According to PBEsol on HSE06 geometries, an Al–B defect pair (AlSi–BSi) in sinoite (disilicon dinitride oxide) (charge 0, spin 1, about C1 symmetry, nucleus: Si with 1 O at 1.62 Å and 3 N at 1.66 to 1.82 Å, 3.23 Å from the atom with the most spin) (remark: the isotropic part lacks core polarization) has an isotropic ²⁹Si hyperfine coupling a of 10.0 MHz and an axial ²⁹Si hyperfine coupling b (A∥ = a + 2b) of -0.26 MHz.
At the rev-vdW-DF2 level, an ordered monolayer of the thiol C7H8S (R-SH → RS* + H*, R = benzyl, H* on a surface anion) on bare (10-10)-oriented GaN surface (3.04 molecules per nm², 1 per cell) shows a mean number of bonds to the surface of 2 per molecule and a mean bond length from the molecule's S to the surface's Ga of 2.50 Å.